Simulation summary

compound  symmetry  system  theory  remark  result  measured
K2Ag2SnSe4  C222  -  r2SCAN+rVV10  -  density 4.93 g/cm³; cohesive energy 3.22 eV/atom  K2Ag2SnSe4 (monoclinic): density 4.845 g/cm³ (single crystal, X-ray density)
cubic CuIn2  Fm-3m, #225  -  isotropic Eliashberg theory in r2SCAN  -  superconducting temperature by isotropic Eliashberg theory in r2SCAN 0.0 K  -
HfPd2  I4/mmm  -  r2SCAN  -  logarithmic mean energy of the phonons that couple in r2SCAN 10.8 meV; product of λ and the phonons' mean square energy 55 meV²  -
orthorhombic lanthanum hydroxide oxide (LaO(OH))  Pmn21, #31  -  optB86b-vdW  -  density 5.45 g/cm³  LaO(OH) (monoclinic, P21/m): density 5360 kg/m³
tetragonal Li2Hg2Zn  P4/m, #83  -  r2SCAN  -  formation energy -0.24 eV/atom  -
RbWSbO6  Ima2  -  HSE06  -  calculated least direct gap 4.64 eV  -
NaSrHg2  Fm-3m  wavelength: 800, thickness: 10  PBEsol  -  least plasma energy over polarisations 5.63 eV; ratio of the second-greatest to the greatest of the three principal plasma energies 1; reflectance at 800 nm 92 %; plasmonic quality −ε1/ε2 at 800 nm 5.00; lightness L* 87; redness a* -2  -
trigonal SrCa2Mg6N6  P-31m, #162  -  r2SCAN  -  magnetic moment 0.00 μB/atom  -
orthorhombic LaCuGeTe3  Cmcm, #63  -  r2SCAN+rVV10  -  volume 26.9 Å³/atom  -
ThGeO4  I41/amd  -  r2SCAN  with a line 95% as strong at 827 cm⁻¹  strongest Raman line between 700 and 1400 cm⁻¹ 766 cm⁻¹  -
MgMnBr5  P1  -  r2SCAN+rVV10  -  largest atomic moment 3.75 μB; magnetisation 0.00 T; lead of parallel spins over the best other order -17 meV per magnetic atom  -
rhombohedral InSiTe3  R-3, #148  -  r2SCAN+rVV10  -  formation energy -0.30 eV/atom  -